compound; space group; theory; ΔE_f [eV per atom]
ScAl3O6; C2/m, No. 12; r2SCAN meta-GGA; -3.37
Mn6AlSi; P4/mmm; r2SCAN meta-GGA; -0.23
Sc4NbV3Ir8Sb8; P-4, No. 81; r2SCAN meta-GGA; -0.84
MgCu3Zn2; P4/mmm, No. 123; r2SCAN meta-GGA; -0.10
Bi4Se5S; P21/m; r2SCAN+rVV10; -0.43
SrY3Te4; P63mc; r2SCAN+rVV10; -1.66
BaZn2Sb2; Pnma, No. 62; HSE06+D3; -0.67
TiNb2Ge; P4_2/mmc, No. 131; r2SCAN meta-GGA; -0.35
La2BiO2; I4/mmm, No. 139; r2SCAN meta-GGA; -2.90
In3Ga2Al5Sb8As2; P1; r2SCAN meta-GGA; -0.30
Ca2TeF2; P-3m1, No. 164; r2SCAN meta-GGA; -3.18
Li2SiS3; Cmc21; r2SCAN meta-GGA; -1.21